formula	space group	system	functional	remark	result
diamond cubic Si	Fd-3m	Ge on Si's site next to interstitial Cu, charge 0, spin 1/2, about C2v symmetry, nucleus: Si with 4 Si at 2.36 to 2.39 Å and 1 Cu at 2.71 Å, 2.71 Å from the atom with the most spin	r2SCAN on HSE06 geometries	probably depends on the cell's size; the isotropic part lacks core polarization	isotropic ²⁹Si hyperfine coupling a -24.0 MHz; axial ²⁹Si hyperfine coupling b (A∥ = a + 2b) -0.35 MHz
bare Ni(111) substrate	-	ordered monolayer of the amine C10H6F17N (R-NH2 → RNH2*, R = 1H,1H,2H,2H-perfluorodecyl), 2.75 molecules/nm², 1 per cell	optB88-vdW on rev-vdW-DF2 geometries	not checked against measurements; uncertain by about 0.2 μB	change in the ferromagnetic slab's spin moment on coating -0.4 μB per molecule
Ge(100)-(2×1), with one SH and one H on each dimer, and every SH on the same side of the row	-	etch step (*Ge)2(*GeH)Ge(SH) + HCl(g) → (*Ge)2GeCl(SH) + *GeH2 (HCl breaking the Ge-Ge dimer bond), at a site where one Ge atom starts bonded to S at 2.26, Ge at 2.45, Ge at 2.46, Ge at 2.50 Å, 1.28 nm² cell	ωB97M-V//r2SCAN+rVV10	r2SCAN+rVV10 missed its lab check on barriers; a lower path may exist	activation barrier (from the adsorbed state) 1.58 eV; transition-state energy (relative to the separated reactants) 1.34 eV; reverse barrier 1.90 eV
diffusion of the interstitial O along the (101) twin boundary in MnP-type NiSi	-	-	r2SCAN	not checked against measurements; some host atoms leave their sites in the lowest form	migration barrier (along [010]) 1.49 eV; migration barrier (along [-101]) 1.74 eV; migration barrier in the easiest direction minus the bulk's 0.93 eV; migration barrier in the easiest direction minus the bulk's, plus the segregation energy -1.01 eV
aqueous-phase Si–Si bond scission by water (aided by H3PO4) in the SiHF2-SiH3 cluster model of Si	-	associative pathway, 3 additional explicit waters, etchant concentration 1 mol/L	ωB97M-V/C-PCM//B3LYP-D4	this method missed its lab check	Gibbs energy of the reactant complex relative to the separated reactants (25 °C) 17.3 kJ/mol; Gibbs energy of the first transition state relative to the separated reactants (Si-O forms and H transfer, 25 °C) 53.7 kJ/mol; Gibbs energy of the intermediate relative to the separated reactants (adduct, 25 °C) 46.5 kJ/mol; Gibbs energy of the second transition state relative to the separated reactants (Si-Si breaks and H transfer, 25 °C) 110.9 kJ/mol; Gibbs energy of the product complex relative to the separated reactants (25 °C) -99.6 kJ/mol
amorphous multicomponent oxide with In, Ga and Zn cations in a mole ratio of 5:1:6	-	O atom (bonded to 2 In and 1 Zn at 1.94 to 2.13 Å), undefected host, quenched structure no. 7	HSE06 on r2SCAN geometries	such values missed their lab check; a learned potential made the glass	quadrupole coupling C_Q of ¹⁷O 4.77 MHz
indium gallium oxide (amorphous, 1 In per 1 Ga)	-	O atom (neighbours Ga at 1.83 Å (which has 4 O), Ga at 2.01 Å (6 O), In at 2.11 Å (5 O)), undefected host, quenched structure no. 5, broadening width 1 eV, energies corrected to reproduce the experimental peak in ZnO	r2SCAN with a full core hole	not checked against measurements; a learned potential made the glass	peak cross-section of the O K-edge absorption (1st of 5 peaks) 0.80 Mb; peak cross-section of the O K-edge absorption (2nd of 5 peaks) 0.83 Mb; peak cross-section of the O K-edge absorption (3rd of 5 peaks) 0.90 Mb; peak cross-section of the O K-edge absorption (4th of 5 peaks) 0.72 Mb; peak cross-section of the O K-edge absorption (5th of 5 peaks) 0.52 Mb
amorphous In-Ga-Zn oxide (In:Ga:Zn = 4:2:3)	-	H atom (neighbours Ga at 1.52 Å (which has 3 O); nearest O at 2.15 and 2.50 Å) at an O vacancy with one H 2.2 Å away (charge -1; as H on metal; the missing O was bonded to 2 In and 2 Ga; the metals nearest to the vacant site are In at 1.5 Å, Zn at 1.7 Å, In at 2.3 Å, Ga at 2.8 Å and Ga at 3.7 Å)	HSE06 on r2SCAN geometries	such values missed their lab check, which had only other elements; a learned potential made the glass; metals trap two of the electrons, and in HSE06 such forms are almost never as stable as charge +1	quadrupole coupling C_Q of ²H 0.087 MHz; field-gradient asymmetry η 0.00
the aqueous reaction HCl + Al(OH)2(AsH2)(H2O) → AsH3 + AlCl(OH)2(H2O)	-	undissociated molecules at 1 mol/L in pure water, no explicit solvent	PBE0-D3(BJ)/SMD//B3LYP-D4	checked against only a few measurements	Gibbs energy of reaction at 25 °C -114.8 kJ/mol
AlH(CH3) adsorbed on Al/Rh-terminated RhAl(110) precovered with 7.9 CH3 per nm²	-	1.01 nm² cell	RPBE//rev-vdW-DF2	the same calculation in rev-vdW-DF2 missed its lab check on clean surfaces; the surface itself rearranges; the layer rearranges into a higher form than its reference, and a lower one may exist; a bond is so stretched that an adsorbate may be little more than its pieces	change in adsorption energy from the clean surface (positive if weaker) 1.84 eV
HfC	Fm-3m	dissolved Ni, rich limits set by the pure elements or spontaneous vacancies, ignoring other compounds	PBEsol on r2SCAN geometries	not checked against measurements	equilibrium activation energy of diffusion as an interstitial, from its most stable site (Hf-rich) 4.07 eV; equilibrium activation energy of diffusion as an interstitial, from its most stable site (C-rich) 2.85 eV
amorphous multicomponent oxide with In, Ga and Zn cations in a mole ratio of 10:1:1	-	In atom (bonded to 6 O; 3.97 Å from the defect) at interstitial H (charge +1; as a hydroxyl; nearest metals In at 2.7 Å, In at 2.7 Å, In at 2.7 Å, In at 3.2 Å and In at 3.2 Å)	r2SCAN	such values missed their lab check, which had only other elements; a learned potential made the glass; the structure isn't a minimum in HSE06	quadrupole coupling C_Q of ¹¹⁵In 218 MHz; field-gradient asymmetry η 0.85
H3PO4-aided Si-O hydrolysis step in aqueous etching of Ti silicate (cluster model Si(OH)3-OTi(OH)3)	-	associative pathway, 3 additional explicit waters, etchant concentration 1 mol/L	r2SCAN-D4/SMD//B3LYP-D4	this method missed its lab check; the change with temperature is unreliable; the metal has fewer neighbors than in many solids, so may react far more easily than its film; the metal may hold too few waters; forms with a further bridge, which can be much lower, were left out	log10 of the Eyring rate per bond in s⁻¹ (80 °C, 1 mol/L of etchant) 0.5; log10 of the Eyring rate per bond in s⁻¹ (160 °C, 1 mol/L of etchant) 2.8
aqueous-phase oxidation of SiH2(GeH3)-GeH3 (a model cluster for SiGe) with H2O2 at the Si-Ge bond	-	no supplementary explicit waters, 1 mol·L⁻¹ etchant, one-step oxidation pathway	r2SCAN-D4/SMD//B3LYP-D4	this method missed its lab check; another saddle is lower in this method; ωB97M-V's barriers for Ge and SiGe are far above those from measured etch rates	Gibbs energy barrier at 25 °C (largest rise from the reactants or any minimum reached first) 157.3 kJ/mol; log10 of the Eyring rate per bond in s⁻¹ (25 °C, 1 mol/L of etchant) -14.8
bixbyite Sc2O3	-	silver interstitial, chemical potentials referenced to the elemental phases	HSE06	a lower state may be missing; the guest may have taken a host atom's site; not checked against measurements	formation energy with Fermi level at valence band top (charge -1) 11.07 eV
gaseous ClNO2	-	name: nitryl chloride	G0W0@ωB97X-D3(BJ)//ωB97X-D3(BJ)	-	binding energy of occupied level 7 (counted from the highest, with levels of like energy grouped) 19.7 eV; binding energy of occupied level 8 (counted from the highest, with levels of like energy grouped) 19.7 eV
NiSi2	Fm-3m	Li_{i} migration	RPBE on r2SCAN geometries	not checked against measurements	migration barrier (in all three dimensions) 2.15 eV; solution energy at the highest saddle (against bulk Li) 2.63 eV
initially bare GaN(10-10), after replacing 1.0 N per nm² by 3 Br each	-	0.99 nm² slab cell	r2SCAN+rVV10	-	mean Bader charge (added Br bonded to 1 Ga) -0.54 e; mean Br-Ga bond length (added Br bonded to 1 Ga) 2.301 Å
amorphous Ga-Zn oxide (Ga:Zn = 2:1)	-	O atom (bonded to 3 Ga; 3.33 Å from the defect) at interstitial H (charge +1; as a hydroxyl; nearest metals Zn at 2.3 Å, Ga at 2.4 Å, Zn at 2.8 Å, Ga at 3.0 Å and Ga at 3.1 Å)	r2SCAN	not checked against measurements; a learned potential made the glass; without the cell's charged background, about 0.2 eV higher per unit of positive charge; with the core hole its sign may differ	initial-state O 1s binding-energy shift (relative to its element's mean in the defect-free film) 0.11 eV; initial-state O 1s binding-energy shift (relative to the same atom without the defect) 0.01 eV
intermediate in the aqueous cleavage of the Si-Si bond of SiH3-SiH3 (a cluster model of silicon) by F⁻	-	no further explicit waters, etchant at 1 mol/L, associative path; at this point: adduct	B3LYP-D4/C-PCM	-	Si-Si distance (bond to the leaving group) 2.486 Å; Si-F distance (new bond) 1.800 Å; angle between the new bond and the bond to the leaving group 180 degrees
isolated Ir atom adsorbed at the B-type ledge of Ag(111) (triangular microfacet geometry)	-	-	PBEsol	the same calculation in r2SCAN+rVV10 missed its lab check on metal adatoms; the adatom is metastable, as it's lower once it enters or rearranges the surface; functionals disagree on its spin	adsorption energy at the step's foot, from the free atom (negative if bound) -5.193 eV
a shorted capacitor of polar (Pca21) Hf0.5Zr0.5O2 (111) between Ir(111) electrodes	-	6 cation planes thick, ordered alloy, fcc Ir strained to fit the film, abrupt single-domain model, polarization counted from cubic fluorite, with 1/2 O removed for each outermost cation at its top interface, at the top electrode	r2SCAN+rVV10	this method missed its lab check; includes any change in the interface's bonding	change in the electron barrier on polarization switching (pointing away from the electrode minus toward it) 0.03 eV; effective screening length 0.003 Å
amorphous multicomponent oxide with In, Ga and Zn cations in a mole ratio of 1:2:1	-	Ga atom (bonded to 5 O; 2.79 Å from the defect) at an O vacancy (charge +2; the missing O was bonded to 1 In, 1 Ga and 1 Zn; nearest metals Zn at 2.4 Å, Ga at 2.8 Å, In at 2.9 Å, Ga at 3.1 Å and Ga at 3.2 Å)	r2SCAN	such values missed their lab check; a learned potential made the glass	quadrupole coupling C_Q of ⁷¹Ga 27.4 MHz; field-gradient asymmetry η 0.53
CuAl2	I4/mcm	randomly distributed substitutional Ir on Cu sites, c = 11.9/100 per lattice site, or 36% relative to Cu sites only	PBEsol	-	typical distance from Ir to the nearest Ir 3.75 Å; typical distance from Ir to the nearest Cu 2.50 Å; typical distance from Ir to the nearest Al 2.52 Å; typical distance from Cu to the nearest Cu 2.38 Å; typical distance from Cu to the nearest Al 2.53 Å; typical distance from Al to the nearest Al 2.74 Å